Simulation summary

ZrSiC2 (P3m1) by PBEsol → formation enthalpy -0.04 eV atom⁻¹
ScRh6C2Te2 (Pm) by PET-OMAD-S (machine-learned potential) → formation enthalpy -0.14 eV atom⁻¹
MoVGeSi3 (Amm2) by SCAN (remark: doubtful: it includes the strain energy of another functional's geometry) → formation enthalpy -0.33 eV atom⁻¹
RuIrSi4 (P4/mmm) by r²SCAN (remark: doubtful: it includes the strain energy of another functional's geometry) → formation enthalpy -0.37 eV atom⁻¹
AlGaInN3 (Cm), ordered Cm structure with 57% unlike-atom pairs by MACE-MPA-0 (machine-learned potential) → formation enthalpy -0.62 eV atom⁻¹
SnZnO2 (P21/m) by r2SCAN+D3(BJ) → formation enthalpy -1.38 eV atom⁻¹
HfPbO2S (P4/mmm) by PBE (remark: doubtful: it includes the strain energy of another functional's geometry) → formation enthalpy -2.05 eV atom⁻¹
In4NPAs2 (P1) by PBE → formation enthalpy -0.04 eV atom⁻¹
PtSTe (P-6m2) by PET-OMat-S (machine-learned potential) (remark: doubtful: it includes the strain energy of another functional's geometry) → formation enthalpy 0.10 eV atom⁻¹
rutile HfO2 (P42/mnm) by SCAN → formation enthalpy -3.88 eV atom⁻¹; vs measured: HfO2 (phase not stated): formation enthalpy -1145 kJ/mol (298 K)
CaC2 (P-1), started as P-1 (form 2) by PBEsol → formation enthalpy 0.07 eV atom⁻¹; vs measured: CaC2 (C11, I4/mmm): formation enthalpy -59.8 kJ/mol (298 K)
Cr4La2Dy17 (I-42m) by PBE → formation enthalpy 0.25 eV atom⁻¹
CaBAs (C2/m) by PBEsol → formation enthalpy 0.25 eV atom⁻¹
Pb3Sn2Si3 (P3m1) by optB86b-vdW (remark: doubtful: it includes the strain energy of another functional's geometry) → formation enthalpy 0.22 eV atom⁻¹
Re2S3Se (P3m1) by MACE-MPA-0 (machine-learned potential) (remark: doubtful: it includes the strain energy of another functional's geometry) → formation enthalpy -0.24 eV atom⁻¹
NbCrSe4 (P-6m2) by LDA (remark: doubtful: it includes the strain energy of another functional's geometry) → formation enthalpy -0.66 eV atom⁻¹